Calculated properties

Crystal	System	Functional	Remark	Initial-state ΔBE(Zn 1s) vs. the Zn mean in the defect-free film [eV]	Initial-state contribution to the Zn 1s binding energy shift, referenced to the same atom with no defect present [eV]
a-In-Zn-O (cation ratio In:Zn = 1:1)	Zn atom (neighbours O at 1.97, 1.98, 2.02 and 2.10 Å; nearest metal Zn at 2.95 Å; 2.08 Å from the defect) at an O vacancy (charge +2; the missing O was bonded to 2 In and 2 Zn; nearest metals Zn at 2.1 Å, In at 2.3 Å, Zn at 2.5 Å, In at 3.0 Å and In at 3.6 Å)	DFT-r2SCAN	not checked against measurements; a learned potential made the glass; includes a lasting rearrangement of the glass; without the cell's charged background, about 0.2 eV higher per unit of positive charge; with the core hole its sign may differ	0.57	0.55
a-In-Zn-O (cation ratio In:Zn = 1:2)	Zn atom (bonded to 5 O; to 4 O without the defect; 3.60 Å from the defect) at an O vacancy holding one H (charge +1; as H on metal; the missing O was bonded to 1 In and 3 Zn; nearest metals Zn at 1.9 Å, Zn at 1.9 Å, In at 2.4 Å, Zn at 2.8 Å and In at 3.0 Å)	DFT-r2SCAN	not checked against measurements; a learned potential made the glass; includes a lasting rearrangement of the glass; without the cell's charged background, about 0.2 eV higher per unit of positive charge; with the core hole its sign may differ	-0.52	-0.28
amorphous In-Ga-Zn oxide (In:Ga:Zn = 5:1:3)	Zn atom (bonded to 5 O; 3.31 Å from the defect) at an O vacancy (charge +2; the missing O was bonded to 1 In, 1 Ga and 1 Zn; nearest metals Ga at 1.8 Å, Zn at 2.1 Å, In at 2.4 Å, Zn at 3.3 Å and In at 3.4 Å)	DFT-r2SCAN	not checked against measurements; a learned potential made the glass; without the cell's charged background, about 0.2 eV higher per unit of positive charge; with the core hole its sign may differ	0.11	0.15
amorphous indium gallium zinc oxide with an atomic ratio of In:Ga:Zn = 2:1:2	Zn atom (neighbours O at 1.93, 1.96 and 2.05 Å; H at 1.64 Å; nearest metal In at 2.91 Å; 1.64 Å from the defect) at an O vacancy holding two H (charge 0; as two H on metals; the missing O was bonded to 3 In and 1 Zn; nearest metals In at 2.0 Å, Zn at 2.1 Å, In at 2.2 Å, In at 2.3 Å and Zn at 3.6 Å)	DFT-r2SCAN	not checked against measurements; a learned potential made the glass; with the core hole its sign may differ	0.66	0.49
a-Ga-Zn-O (cation ratio Ga:Zn = 1:5)	Zn atom (bonded to 4 O; 2.43 Å from the defect) at an O vacancy (charge 0; the missing O was bonded to 4 Zn; nearest metals Zn at 1.5 Å, Zn at 1.5 Å, Zn at 1.9 Å, Zn at 2.4 Å and Zn at 3.4 Å)	DFT-r2SCAN	not checked against measurements; a learned potential made the glass; with the core hole its sign may differ	0.32	0.34
a-InGaZnO4 (cooling rate 3 K/ps)	Zn atom (bonded to 5 O; 2.44 Å from the defect) at interstitial H (charge -1; as a hydroxyl; nearest metals Ga at 2.4 Å, Zn at 2.4 Å, In at 2.5 Å, In at 2.8 Å and Ga at 3.3 Å)	DFT-r2SCAN	not checked against measurements; a learned potential made the glass; it may ionize in a larger cell; metals trap two of the electrons, and in HSE06 such forms are almost never as stable as charge +1; includes a lasting rearrangement of the glass; without the cell's charged background, about 0.2 eV higher per unit of positive charge; with the core hole its sign may differ	0.07	-0.29
a-Ga-Zn-O (cation ratio Ga:Zn = 1:1)	Zn atom (bonded to 4 O; 3.41 Å from the defect) at an O vacancy holding two H (charge +2; as one H on metal and a hydroxyl; the missing O was bonded to 2 Ga and 1 Zn; nearest metals Ga at 1.7 Å, Ga at 1.9 Å, Zn at 2.3 Å, Zn at 2.7 Å and Ga at 3.4 Å)	DFT-r2SCAN	not checked against measurements; a learned potential made the glass; without the cell's charged background, about 0.2 eV higher per unit of positive charge; with the core hole its sign may differ	0.15	-0.09
amorphous indium gallium zinc oxide with an atomic ratio of In:Ga:Zn = 2:1:3	Zn atom (bonded to 4 O; 3.41 Å from the defect) at an O vacancy (charge +2; the missing O was bonded to 3 In and 1 Zn; nearest metals In at 2.1 Å, In at 2.4 Å, In at 2.7 Å, Zn at 2.8 Å and Zn at 3.4 Å)	DFT-r2SCAN	not checked against measurements; a learned potential made the glass; includes a lasting rearrangement of the glass; without the cell's charged background, about 0.2 eV higher per unit of positive charge; with the core hole its sign may differ	-0.01	-0.20
a-In-Zn-O (cation ratio In:Zn = 1:3)	Zn atom (bonded to 4 O; 3.40 Å from the defect) at an O vacancy holding one H (charge +1; as H on metal; the missing O was bonded to 1 In and 3 Zn; nearest metals In at 1.8 Å, Zn at 2.1 Å, Zn at 2.2 Å, Zn at 2.2 Å and In at 3.3 Å)	DFT-r2SCAN	not checked against measurements; a learned potential made the glass; without the cell's charged background, about 0.2 eV higher per unit of positive charge; with the core hole its sign may differ	-0.01	0.16
amorphous indium gallium zinc oxide with an atomic ratio of In:Ga:Zn = 1:4:1	Zn atom (bonded to 5 O; 3.68 Å from the defect) at an O vacancy holding one H (charge -1; as H on metal; the missing O was bonded to 3 Ga and 1 Zn; nearest metals Ga at 1.5 Å, Ga at 1.8 Å, Zn at 2.2 Å, Ga at 2.4 Å and Zn at 3.4 Å)	DFT-r2SCAN	not checked against measurements; a learned potential made the glass; it may ionize in a larger cell; metals trap two of the electrons, and in HSE06 such forms are almost never as stable as charge +1; without the cell's charged background, about 0.2 eV higher per unit of positive charge; with the core hole its sign may differ	-0.59	-0.18
a-Ga-Zn-O (cation ratio Ga:Zn = 1:2)	Zn atom (with a share of the trapped electrons; neighbours O at 1.97, 2.09 and 2.10 Å; nearest metal Zn at 2.43 Å; 1.48 Å from the defect) at an O vacancy with one H 2.6 Å away (charge -1; as H on metal; the missing O was bonded to 4 Zn; the metals nearest to the vacant site are Zn at 1.5 Å, Zn at 1.6 Å, Zn at 1.8 Å, Zn at 2.1 Å and Zn at 3.5 Å)	DFT-r2SCAN	not checked against measurements; a learned potential made the glass; metals trap two of the electrons, and in HSE06 such forms are almost never as stable as charge +1; without the cell's charged background, about 0.2 eV higher per unit of positive charge; with the core hole its sign may differ	0.70	0.64
a-Ga-Zn-O (cation ratio Ga:Zn = 2:1)	Zn atom (bonded to 5 O; 3.62 Å from the defect) at interstitial H (charge +1; as a hydroxyl; nearest metals Ga at 2.5 Å, Ga at 2.6 Å, Ga at 2.7 Å, Zn at 2.9 Å and Ga at 2.9 Å)	DFT-r2SCAN	not checked against measurements; a learned potential made the glass; includes a lasting rearrangement of the glass; without the cell's charged background, about 0.2 eV higher per unit of positive charge; with the core hole its sign may differ	0.18	-0.01